Simulation summary

| formula | case | functional | remark | result |
|---|---|---|---|---|
| beta-NbPt3 | r2SCAN-relaxed structure, a < b < c | r2SCAN | - | ρλ (constant λ, from direction-averaged σ) 24.0 ×10⁻¹⁶ Ω m² |
| (Al + Ta)-doped rutile TiO2 (8-f.u. cell, Ti sites substituted with 1 Al and 1 Ta) | most stable arrangement identified, unstressed, Cm (No. 8), ideal rutile frame with a ≤ b, mechanically clamped monodomain at 0 K | PBEsol | the same calculation in r2SCAN+rVV10 missed its lab check; the cell is polar, so this may be a frozen ferroelectric's response; undoped rutile TiO2 comes out much too soft | relative permittivity εr in the b direction from the D–E chord between ±1 MV/cm 123; polarization change ΔP along b under a field of 1 MV/cm applied in the stiffer sense 10.69 μC cm⁻²; energy storage density at 1 MV/cm along b, in the stiffer direction 5.22 J/cm³; P_ind along b at 1 MV/cm (softer field polarity) 10.95 μC cm⁻²; volumetric capacitive energy density at 1 MV cm⁻¹ along b, for the field sign giving the larger induced polarization 5.49 J/cm³ |
| reaction Ti(CH3)Cl3* + Si* → Ti(CH3)Cl2* + SiCl* on Si-terminated C49-TiSi2(021) (axes a < c < b) | - | harmonic transition-state theory on rev-vdW-DF2 | this method missed its lab check on barriers | 200 °C forward rate constant per site at unit coverages, log10(k/s⁻¹) 7.5; 300 °C forward rate constant per site at unit coverages, log10(k/s⁻¹) 8.2; 400 °C forward rate constant per site at unit coverages, log10(k/s⁻¹) 8.8 |
| amorphous In-Ga-Zn oxide (In:Ga:Zn = 1:1:2) | H atom (neighbours Zn at 1.68 Å (which has 3 O), In at 1.88 Å (5 O); nearest O at 2.73 and 2.77 Å) at an O vacancy holding one H (charge 0; as H on metal; the missing O was bonded to 3 In and 1 Zn; nearest metals Zn at 1.9 Å, In at 2.2 Å, In at 2.8 Å, In at 3.4 Å and Zn at 3.8 Å) | LAK on r2SCAN geometries | not checked against measurements; a learned potential made the glass; this form is never the stable one in HSE06 | isotropic hyperfine constant A_iso of ¹H 12.8 MHz; principal hyperfine parameter Aii of ¹H (smallest in magnitude) 11.0 MHz; second-strongest principal hyperfine coupling to the hydrogen-1 nucleus 11.3 MHz; principal value of A(¹H) with the largest magnitude 16.0 MHz |